Computed values

Task: estimate the r2SCAN result for a (101̄0)-oriented CoNiAs surface [P6̄2m] (5.2 Å film).
Answer: workfunction 4.83 eV

Q: What does v2-sregTM give for a (100)-oriented BaAu₃Ge surface [I4mm] (11.9 Å film)?
A: The workfunction is 3.79 eV.

Q: What does r2SCAN give for the (100) surface of ZrMoN [P4/nmm] (6.4 Å film)?
A: The workfunction is 3.26 eV.

Task: estimate the r²SCAN+SOC result for a (101̄1)-oriented Pd₄Ag surface [R3̄m] (4.8 Å film).
Answer: workfunction 4.99 eV

Q: What does BEEF-vdW give for a (100)-oriented ScZr₂Zn₅ surface [I4/mmm] (11.1 Å film)?
A: The workfunction is 4.14 eV.

Q: What does BEEF-vdW give for a (101̄1)-oriented 2H-silver surface (8.8 Å film)?
A: The workfunction is 4.55 eV.
In experiments on Ag (phase not stated), the work function is 4.26 eV (relatively uncertain value, photoemission).

Task: estimate the r2SCAN result for a (110)-oriented ScAuZnAl surface [F4̄3m] (4.5 Å film).
Answer: workfunction 4.15 eV

Q: What does r²SCAN+SOC give for the (101) surface of Hf4ZnGa [P4/mcc] (8.1 Å film)?
A: The workfunction is 3.74 eV.